First-principles data

A Zn atom (bonded to 4 O; 3.80 Å from the defect) at an O vacancy holding one H (charge +1; as H on metal; the missing O was bonded to 1 In and 3 Zn; nearest metals Zn at 1.9 Å, Zn at 1.9 Å, Zn at 1.9 Å, In at 2.4 Å and Zn at 3.4 Å) in amorphous phase of In-Ga-Zn-O with 1:1:4 cation stoichiometry was studied in HSE06 on r2SCAN geometries (remark: such values missed their lab check; a learned potential made the glass), where its ⁶⁷Zn quadrupolar coupling constant C_Q equals -13.8 MHz.
Within r2SCAN+rVV10, BCl3 precursor or reactant on an unpassivated β-Mo2N(001) surface (associative (non-dissociative) adsorption at 0.69 nm⁻²) (remark: the surface is metastable, as it has a lower form; at best metastable, as a reacted form is lower in r2SCAN+rVV10) is found to have a Bader charge on the adsorbate (net, positive for electron loss) of -0.84 e and a ΔWF on adsorption of 0.15 eV.
Within r2SCAN+rVV10, one N2 molecule in fluorosilicate glass (SiOF) with 7 atomic percent fluorine (model composition Si36F8O68) (diffusion bottleneck of a single cell, in an Si7O7 ring, centered 2.2 Å from the closest atom of the guest-free glass, closest contact d(N–O) = 2.55 Å) (remark: the glass is a bond-switching model) is found to have a jump distance of 8.7 angstrom, a maximum displacement of any glass atom between the initial and final states of the hop of 0.3 angstrom, a hopping barrier for that one jump from its shallower minimum, using coarser settings of 0.81 eV and a migration energy Em for that individual jump from its deeper side, computed with coarser settings of 0.96 eV.
gaseous HfCl(NMe2) (name: chloro(dimethylamido)hafnium) was studied in ωB97M-V without VV10//ωB97X-D3(BJ) (remark: not checked against measurements; the spin-orbit correction may lower a closed shell slightly too much), where its average static electronic dipole polarizability equals 17.5 Å^3.
Within r2SCAN ΔSCF on r2SCAN+rVV10 geometries, a C atom (in C3H9Si; bonded to 3 H and Si; one of 3 alike) of the adsorbed product of the step N-H* + SiMe3(NMe2) → N-SiMe3* + HNMe2 on amino-functionalized (001) facet of monoclinic-phase HfO2, carrying 3.8 NH2 bridges and 3.8 OH bridges per nm² (0.95 nm⁻² coverage) (remark: not checked against measurements; the surface is metastable, as it has a lower form; the product may have lower forms) is found to have a C 1s core-level shift relative to C bonded to 3 H and one Si in gas-phase SiMe3(NMe2) of -1.20 eV, a C 1s XPS binding energy shift due to initial-state effects, relative to C attached to 3 H and Si in N-(trimethylsilyl)dimethylamine (TMSDMA) vapor of -0.24 eV and a final-state contribution to the C 1s core-level shift relative to C bonded to 3 H and Si in gas-phase SiMe3(NMe2) of -0.96 eV.
A Ga atom (neighbours O at 1.85, 1.90, 1.94, 1.97 and 2.08 Å; nearest metal Ga at 2.91 Å; 5.39 Å from the defect) at an O vacancy (charge +1; the missing O was bonded to 2 Ga and 2 Zn; nearest metals Ga at 2.2 Å, Ga at 2.3 Å, Zn at 2.4 Å, Zn at 2.6 Å and Ga at 3.5 Å) in a-Ga-Zn-O (cation ratio Ga:Zn = 2:1) was studied in r²SCAN (remark: a learned potential made the glass; this form is never the stable one in HSE06), where its spin-up minus spin-down s-electron count in the atomic PAW sphere equals 0.002 electrons, its p-orbital spin population in the atom's PAW sphere equals 0.002 electrons and its d contribution to the atomic spin moment inside the PAW sphere equals 0.000 electrons.
Within r²SCAN, a Zn atom (neighbours O at 1.87, 1.93, 1.96 and 1.99 Å; nearest metal In at 3.05 Å; 3.72 Å from the defect) at interstitial H (charge 0; as H on metal; nearest metals Zn at 1.7 Å, In at 2.1 Å, Zn at 2.6 Å, In at 2.8 Å and In at 3.0 Å) in amorphous phase of In-Ga-Zn-O with 2:1:1 cation stoichiometry (remark: a learned potential made the glass; the structure isn't a minimum in HSE06; this form is never the stable one in HSE06) is found to have a spin-up minus spin-down s-electron count in the atomic PAW sphere of -0.002 electrons, a p-orbital spin population in the atom's PAW sphere of 0.000 electrons and a d contribution to the atomic spin moment inside the PAW sphere of 0.012 electrons.
Within r2SCAN+rVV10 on rev-vdW-DF2 geometries, an ordered monolayer of the carboxylic acid C13H10O2 (R-COOH → RCOO* + ½ H2, R = biphenyl-4-yl) on adsorbate-free Mo(110) surface (surface density 3.58 molecules per nm², 1 in each cell) (remark: not checked against measurements) is found to have a bare-surface work function Φ0 of 4.76 eV.
the gas-phase dissociative ionization e⁻ + BCl2(dmp) → BCl(dmp) + Cl⁺ + 2 e⁻ (dmp: 3-dimethylaminopropyl) was studied in r2SCAN-D4//ωB97X-D3(BJ) (remark: not checked against measurements), where its thermodynamic threshold (T = 0 K) equals 17.90 eV.
An O atom (in a molecule with no bond to the surface; bonded to C and Si; accepting an H bond from O) of intact adsorbed (3-aminopropyl)triethoxysilane on (101) surface of α-cristobalite SiO2 with a single-silanol density of 4.9 nm⁻² (0.61 nm⁻² coverage) was studied in r2SCAN ΔSCF on r2SCAN+rVV10 geometries (remark: its lab check passed, but had no case like this), where its O 1s binding energy (referenced to the vacuum level of the adsorbate-free surface, calibrated to one measured line) equals 537.81 eV, its EB(O 1s) − EB(substrate O 1s) equals -0.16 eV, its O 1s initial-state shift vs. the substrate line equals 0.01 eV and its O 1s XPS shift due to final-state effects, measured from the substrate's own peak equals -0.17 eV.
The reaction 1/2 F2(g) → F(surface) on F adsorbed on clean Si(100)-p(2×2) with tilted dimers, 6.8 atoms/nm² (periodic surface cell, 1.18 nm² in area) was studied in rev-vdW-DF2//r2SCAN+rVV10 (remark: r2SCAN+rVV10 missed its lab check on metals), where its mean reaction energy between zero coverage and this coverage equals -4.59 eV and its mean reaction energy between 5.1 nm⁻² and this coverage equals -4.60 eV.
Within r2SCAN+rVV10, an unsupported 4-cation-layer slab model of the rutile (P42/mnm) TiO2 (110) surface (clean slab) (remark: this method missed its lab check) is found to have a surface relaxation of the metal-layer spacing d_1,2 compared with the bulk crystal (first layer outermost, mean of both surfaces) of 0.4 % and a surface relaxation of the metal-layer spacing d_2,3 compared with the bulk crystal (first layer outermost, mean of both surfaces) of 3.6 %.
A Cl atom (in Cl4Ta; bonded to Ta; accepting an H bond from O; one of 2 alike) of reacted TaCl5 (split into Cl4Ta (on In and O) and Cl (on Ga)) on amorphous InGaZnO4 with 6.9 OH per nm² (coverage 0.86 per nm²) was studied in PBEsol ΔSCF on r2SCAN+rVV10 geometries (remark: its lab check passed, but had no case like this; one small patch, and a learned potential made the glass; the surface is metastable, as it has a lower form; other products may be lower), where its Cl 2p3/2 binding energy (referenced to the vacuum level of the adsorbate-free surface, calibrated to one measured line) equals 203.49 eV.
Within RPBE + harmonic transition-state theory on rescaled r2SCAN geometries and vibrations, F migration by the interstitial mechanism in RuSi [Pm-3m] (under 1 bar each of HF and H2, as if the solution stayed dilute and no compound formed) (remark: not checked against measurements) is found to have a base-10 logarithm of the permeability in atoms per meter per second at 100 °C of -62.0, a base-10 logarithm of the permeability in atoms per meter per second at 400 °C of -26.4 and a base-10 logarithm of the permeability in atoms per meter per second at 800 °C of -9.8.
Sn2Au2Ba [P4/nmm, No. 129] (r²SCAN geometry) was studied in PBEsol, where its average carrier speed at the Fermi level equals 7.54 ×10⁵ m/s.
Ti(NH2) adsorbed on the N/Ti termination of TiN(100) was studied in RPBE//rev-vdW-DF2 (remark: the same calculation in rev-vdW-DF2 missed its lab check), where its formation energy with Ti(s), NH3(g) and H2(g) as reference states equals 1.03 eV.
Within binary-encounter-Bethe (BEB) theory on Hartree-Fock orbitals with an ωB97M-V threshold, gaseous Ni(CO)3(CNMe) (name: tricarbonyl(methyl isocyanide)nickel) (remark: not checked against measurements; its ionization threshold is unsure; Hartree-Fock's electronic state may differ from DFT's) is found to have an electron-impact ionisation rate coefficient for Maxwellian electrons at kT = 2 eV of 3.3e-16 m³/s, an electron-impact ionisation rate coefficient for Maxwellian electrons at kT = 3 eV of 2.2e-15 m³/s, an electron-impact ionisation rate coefficient for Maxwellian electrons at kT = 5 eV of 1.4e-14 m³/s and an electron-impact ionisation rate coefficient for Maxwellian electrons at kT = 10 eV of 8.5e-14 m³/s.
The etch reaction YF3(s) + 3 HNMe2(g) → Y(NMe2)3(g) + 3 HF(g) of periodic bulk crystal of YF3 [Pnma] was studied in HSE06-D3(BJ)//r2SCAN+rVV10 (remark: only r2SCAN+rVV10 has a lab check's verdict), where its total reaction energy per atom removed equals 8.69 eV.
the surface reaction Sc(C2H5)Cl2_ads → ScCl2_ads + C2H5_ads at the Al/Sc-terminated (111) surface of Al3Sc was studied in harmonic transition-state theory on r2SCAN+rVV10//rev-vdW-DF2 (remark: the same calculation in rev-vdW-DF2 missed its lab check on barriers; a stray imaginary mode, so a lower structure may lie near), where its log10 of the rate constant of the forward reaction in s⁻¹ at 200 °C equals 7.0, its log10 of the rate constant of the forward reaction in s⁻¹ at 300 °C equals 8.0, its log10 of the rate constant of the forward reaction in s⁻¹ at 400 °C equals 8.8 and its 300 °C reverse rate constant per site at unit coverages, log10(k/s⁻¹) equals 9.0.
the gas-phase reaction SiH2Cl2 + HCOOH → SiHCl2OCHO + H2 was studied in ωB97X-D3(BJ), where its Δ‡S at 298 K and 1 bar (singlet PES, referenced to separated reactants) equals -167.1 J/(mol K) and its ZPVE term in the enthalpy barrier for the singlet channel with respect to infinitely separated reactants equals -2.4 kJ mol⁻¹.
Within ωB97X-D3(BJ), gaseous WOF⁺ (triplet, cation of: fluorooxotungsten) is found to have a ZPE correction of 0.133 eV.
gaseous SCl2⁺ (doublet, cation of: sulfur dichloride) was studied in ωB97X-D3(BJ), where its harmonic frequency ω_1 (of 3 modes, lowest first) equals 245 cm^-1, its harmonic frequency ω_2 (of 3 modes, lowest first) equals 625 cm^-1 and its harmonic frequency ω_3 (of 3 modes, lowest first) equals 647 cm^-1.
Within HSE06, a pair made of a W-for-Hf substitution and a Zr vacancy defect in hafnium zirconate [Pc, No. 7] (ordered alloy, lowest-energy configuration for each charge state) (remark: its two charges lie on unlike sites or axes; not checked against measurements) is found to have a charge-state transition level (3-/4-) referenced to the VBM of 4.48 eV.
gaseous CBr3⁻ (singlet, anion of: tribromomethyl radical) was studied in ωB97X-D3(BJ), where its center–ligand internuclear distance R(C–Br) equals 2.025 angstrom and its Br–C–Br valence angle equals 103 deg.